- reaction TiCpCl2* + AlH(CH3)2Cl* → Ti(CH3)CpCl2* + AlH(CH3)Cl* on Al-terminated Al3Ti(110): RPBE//rev-vdW-DF2 (remark: this method puts whole depositions too far uphill) reaction energy E_rxn, non-interacting separate adsorbates 0.74 eV
- the gas-phase reaction SiH3Br → SiH2Br + H: PBE0-D3(BJ) bond dissociation enthalpy at 298 K 360.2 kJ mol⁻¹, ΔrS(298 K, 1 bar) 126 J/(mol K)
- wurtzite AlN with In on 8.33% of the cation sites, (0001) film at 0% biaxial strain, one quasi-random Al44In4N48 cell, uniform polarization reversal through the layered hexagonal structure: LDA (remark: the same calculation in r2SCAN+rVV10 missed its lab check; real films switch at far lower fields) intrinsic switching field from the maximum slope of the energy path, forward 38.2 MV/cm, intrinsic coercive field for backward switching, from the steepest slope of the energy path 38.1 MV/cm
- AlMe2(OiPr) adsorbed on amorphous SiO2 with 4.1 Si-CH3 per nm², not dissociated, surface concentration 0.69E14 cm-2: r2SCAN+rVV10 (remark: not checked against measurements; one small patch, and a learned potential made the glass; counts from the monomer, though the vapour can be largely dimers) E_slab+ads − E_slab − E_ads,free -1.36 eV
- one Ag atom on free-standing monolayer 1H-MoS2 with a vacancy of one Mo and three of its S neighbours (cut from the upper face), at the transition state for passing through: r2SCAN+rVV10 out-of-plane position relative to the sheet center plane -1.19 angstrom, Bader charge on the Ag atom 0.25 e, m_Hirshfeld(Ag) 0.07 Bohr magnetons, M_tot 1 Bohr magnetons, shortest Ag–S distance d_min 2.42 angstrom, shortest Ag–Mo distance d_min 2.77 angstrom
- 2H-MoS2, complex formed by a P-on-S substitution and an interstitial H atom, 2H polytype, at the measured lattice, charge 0, C3v symmetry, local vibrational mode: the highest of 2, mainly a stretch of P-H: r²SCAN H→D isotope shift of the defect's harmonic vibrational frequency -699.2 cm-1, ratio of harmonic wavenumbers before and after replacing the H atom in the defect with deuterium 1.392
- a free-standing (010) film of 6 cation layers cut from antipolar orthorhombic (Pbca) HfO2, indexed on a 10.0 × 5.2 × 5.0 Å cell, at +1.5% biaxial strain, bare: r2SCAN on r2SCAN+rVV10 geometries (remark: not checked against measurements) surface energy (mean of both faces, relative to the equally strained crystal) 1.77 J m⁻², E − E_bulk(monoclinic P21/c, unstrained) 535.0 meV per cation, total energy of the uncleaved crystal at matching strain relative to that of undeformed monoclinic bulk (space group P21/c) 57.3 meV per cation, magnitude of the vacuum-level step across the film 0.00 eV
- clean (111) surface of copper, reaction [C4H9S]* + Hf(NO3)4 → NO3* + [C4H9S]Hf(NO3)3 at a full inhibitor layer of butanethiol (bound by BuSH → C4H9S* + ½ H2; 6.1 per nm²), less one molecule per cell,, supercell area 1.48 nm², p_gas = 10 Pa: transition-state theory on rev-vdW-DF2//r2SCAN+rVV10 (remark: not checked against measurements; from a constrained structure, not a true saddle; the adsorbed precursor is ionized, so this holds only at about one per cell; the products lie above the transition state; with estimated vibrations) log10 of the rate constant from the adsorbed state in s⁻¹ at 250 °C -11.5
- the gas-phase oxygen transfer MoOCl3 + CO → MoCl3 + CO2: ωB97X-D3(BJ) reaction entropy ΔSr (298 K, 1 bar) -13.7 J/(mol K), ΔZPE of reaction 8.1 kJ mol⁻¹
- the reaction CH3CHNHCH3* → CH3CNHCH3* + H* on Ru(0001): RPBE//rev-vdW-DF2 (remark: not checked against measurements) reaction energy E_rxn, non-interacting separate adsorbates -0.20 eV
- gas-phase insertion Pt(CH3)2(cod) + SiH2 → Pt(SiH2CH3)(CH3)(cod), cod: 1,5-cyclooctadiene: ωB97M-V//ωB97X-D3(BJ) (remark: this method missed its lab check on transition metals' reaction enthalpies) ΔH_rxn at 298 K -313.8 kJ mol⁻¹, ΔG of reaction at 100 °C and 1 bar -256.9 kJ mol⁻¹, ΔG of reaction at 200 °C and 1 bar -241.0 kJ mol⁻¹, ΔG of reaction at 300 °C and 1 bar -225.2 kJ mol⁻¹, ΔG of reaction at 400 °C and 1 bar -209.4 kJ mol⁻¹
- amorphous In-Ga-Zn-O (In:Ga:Zn = 3:1:2), O atom (bonded to 2 In and 2 Zn; to 1 In and 2 Zn without the defect; 2.97 Å from the defect) at an O vacancy (charge 0; the missing O was bonded to 1 In, 1 Ga and 2 Zn; nearest metals Ga at 1.7 Å, Zn at 1.8 Å, Zn at 1.9 Å, In at 2.6 Å and Ga at 3.3 Å): LAK on r2SCAN geometries (remark: such values missed their lab check; a learned potential made the glass; the sign means little, as η is near 1) ¹⁷O quadrupole coupling C_Q (eQV_zz/h) 3.65 MHz
- amorphous In-Ga-Zn-O (In:Ga:Zn = 1:1:2), metal atom (of those within 4 Å) whose 1s level changes most at interstitial H (charge +1): r²SCAN (remark: such values missed their lab check; a learned potential made the glass) absolute ⁷¹Ga C_Q (mean of 7 sites where that metal is Ga) 17.3 MHz, absolute ⁷¹Ga C_Q (lowest of 7 sites where that metal is Ga) 6.9 MHz, ⁷¹Ga nuclear quadrupole coupling constant C_Q (largest absolute value, 7 sites with Ga in that position) 27.5 MHz, standard deviation (1σ) of the magnitude of the ⁷¹Ga quadrupolar coupling constant C_Q over 7 sites where that atom is Ga 6.6 MHz
- barium-doped HfO2 in the polar Pca2_1 phase, Ba on 3.12% of cation sites with compensating V_O on 1.56% of O sites, coherently strained (111) film, +2% biaxial, disorder represented by one Hf31BaO63 quasirandom cell, single ferroelectric domain, 1-axis long, 3-axis parallel to the fluorite-referenced polarization: GGA-PBEsol (remark: not checked against measurements) piezoelectric tensor component e33 -1.40 C m⁻², piezoelectric tensor component e31 -2.48 C m⁻², piezoelectric tensor component e32 -1.75 C m⁻², piezoelectric tensor component e15 -0.50 C m⁻², piezoelectric tensor component e24 0.51 C m⁻²
- low-density amorphous structure of InGaZnO4 at 5.24 grams per cubic centimetre, O atom (neighbours Ga at 1.83 Å (which has 4 O), Ga at 1.83 Å (4 O), In at 2.20 Å (6 O)), defect-free quenched configuration #3, spectral broadening 1 eV, measured ZnO peak used as the energy calibration standard: LAK with a full core hole on r2SCAN geometries (remark: not checked against measurements; a learned potential made the glass) O K-edge peak absorption cross section (single peak) 1.09 Mb
- a single Rh adatom on Rh(111) with Ir in a quarter of its top layer: GGA-PBEsol (remark: the added element's arrangement is assumed) adatom–Rh bond length (shortest) at the lowest-barrier diffusion transition state 2.40 angstrom, height above the topmost atom of the clean surface at the saddle point of the lowest-barrier hop 1.91 angstrom, q_Bader at the saddle point of the easiest hop 0.05 e, adatom spin moment magnitude (Hirshfeld) at the lowest-barrier hopping saddle point 0.00 Bohr magnetons
- strontium-doped Hf0.5Zr0.5O2 in the polar Pca2_1 phase, Sr on 3.12% of cation sites with compensating V_O on 1.56% of O sites, (111) thin film under +3% biaxial strain, one quasirandom Zr16Hf15SrO63 supercell: r2SCAN+rVV10 effective number of nearest neighbors of Sr 6.3, average first-shell bond length of Sr 2.463 angstrom, effective number of nearest neighbors of Hf 6.5, average first-shell bond length of Hf 2.137 angstrom, effective number of nearest neighbors of Zr 6.3, average first-shell bond length of Zr 2.150 angstrom
- layered hexagonal (held flat) ZnO with uncompensated vacancies on 6.25% of the O sites, Zn48O45 supercell, zero stress: HSE06 on r2SCAN+rVV10 geometries (remark: not checked against measurements) valence band top measured from that of the wurtzite phase, using anion alignment 0.59 eV, CBM relative to wurtzite CBM (aligned at the anions) 0.10 eV
- reaction TaCl5(g) + 13/2 Si2Cl6(g) → TaSi2(s) + 11 SiCl4(g): ωB97M-V with measured sublimation enthalpies and rev-vdW-DF2's formation energy of the solid (remark: this method missed its lab check) ΔH_rxn(298 K) -3.35 eV
- argon–bromine neutral-atom pair in isolation, lowest-energy electronic state found: scalar-relativistic r2SCAN highest occupied molecular orbital energy at a separation of 3 Å -7.57 eV
- fcc Ca (Fm-3m): LAK (remark: not checked against measurements) SF, summed over both spins 21.6 Å⁻², vF (Fermi-surface average) 5.89 ×10⁵ m/s, electronic density of states at the Fermi energy, N(EF) 1.16 states/(eV atom)
- surface decomposition of SiFCH3* to SiCH3* + F* on the Si termination of tetragonal-phase MoSi2(112): r2SCAN+rVV10//rev-vdW-DF2 (remark: the same calculation in rev-vdW-DF2 missed its lab check) Ea from the adsorbed reactant 0.80 eV
- aqueous conversion of [Ti(C3H6NO3)(OH)3(H2O)] (distorted octahedral, singlet, ligand bound by 1 amine N and 1 carboxyl O, protonated at alcohol O) to [Ti(C3H5NO3)(OH)2(H2O)] (octahedral, singlet, ligand bound by 1 alcohol O, 1 amine N and 1 carboxyl O), balanced by liquid water; ligand, in any protonation state: L-serinate: r2SCAN-D4/SMD//B3LYP-D4 with no outer waters (remark: not checked against measurements) standard free energy change ΔG° at 25 °C 0.6 kJ mol⁻¹
- alpha-Al2O3, Ga-on-Al substitution, direction-averaged, at a neutral defect density of 1e20 cm^-3: PBEsol (partly with r2SCAN force constants) + T-matrix and Boltzmann transport (remark: the same calculation in r2SCAN missed its lab check) loss of lattice thermal conductivity (LTC) at room temperature 14 %, additional thermal resistivity at room temperature 4.6 m K/kW
- gas-phase reaction CHBr3 → CBr3 + H: ωB97M-V//PBE0-D3(BJ) bond dissociation enthalpy at 298 K 393.1 kJ mol⁻¹, reaction free energy at 298 K and 1 bar 357 kJ mol⁻¹, reaction free energy at 500 K and 1 bar 332 kJ mol⁻¹, reaction free energy at 700 K and 1 bar 305 kJ mol⁻¹
- Al1 As1, O-on-As substitution, defect charge -1, O in a relaxed off-site position, scattering by free carriers excluded, 1e20 defects per cm³: HSE06 (partly with r2SCAN force constants) + T-matrix and Boltzmann transport (remark: the same calculation in r2SCAN missed its lab check on dopants that give free carriers; the defect's scattering is probably a little low) kL (T = 300 K, boundary scattering length 20 nm) 6.25 W/mK, kL (T = 300 K, boundary scattering length 100 nm) 11.8 W/mK, kL (T = 300 K, boundary scattering length 1000 nm) 19.7 W/mK
- the gas-phase reaction Mg(allyl)2 → Mg(allyl) + allyl: PBE0-D3(BJ) min. d(Mg-C) to the dissociating ligand, reactant structure 2.221 angstrom, maximum Mg-C distance to the leaving ligand in the reactant 2.309 angstrom, summed Wiberg-Mayer bond order to the departing ligand 0.38, sum of Bader atomic charges over the leaving ligand in the reactant -0.84 e, non-ZPE-corrected dissociation energy to fragments in their unrelaxed geometries 237 kJ mol⁻¹
- product complex of the gas-phase protolysis Ni(CH2CHCH2)Cp + HCl → NiCpCl + CH3CHCH2, singlet state: ωB97X-D3(BJ) separation of the hydrogen and carbon atoms between which the reaction forms a bond 1.10 angstrom, H-C Mayer bond order (bond formed by the reaction) 0.96
- Co grown pseudomorphically on Rh(100): r2SCAN+rVV10 (remark: this method missed its lab check on wetting) average energy per atom to desorb the whole first monolayer as free atoms 4.98 eV, burial energy per atom of the first monolayer, below the substrate's top layer -0.02 eV
- Mg1 O1, S-on-O substitution, lowest-energy configuration for each charge state: HSE (remark: not checked against measurements) relaxation volume in charge state +2 with the Fermi level at the valence band maximum 21.2 Å3, relaxation volume for q = +2, EF at the CBM 41.9 Å3, lower bound over defect orientations of the formation energy change per unit tensile biaxial strain in the (001) plane, charge +2, Fermi level at VBM -320 meV/%, maximum dE_f/dε over defect orientations for biaxial tensile strain in the (001) plane, q = +2, EF at the VBM -292 meV/%, lowest slope of formation energy vs. tensile strain among defect orientations, uniaxial stress along [110], charge +2, Fermi level at the valence band maximum -261 meV/%, maximum strain derivative of the defect formation energy over orientations, uniaxial tension along [110], charge state +2, Fermi level at the VBM -43 meV/%
- ZB GaN containing 33.3% zinc and 16.7% tantalum (cation basis), 0 GPa, Ga24Zn16Ta8N48 quasirandom supercell, single configuration: LDA (remark: not checked against measurements) unit-cell parameter a 4.536 angstrom
- monoclinic ZrO2 (No. 14), oxygen–zirconium divacancy, charge -2, on the O site with 3 Zr at 2.05 to 2.16 Å, atom: Zr with 6 O at 1.93 to 2.27 Å, 2.3 Å from the defect: PBEsol ΔSCF on r2SCAN geometries (remark: such values missed their lab check, which had only other elements) change in zirconium 3d binding energy from its perfect-crystal value -0.44 eV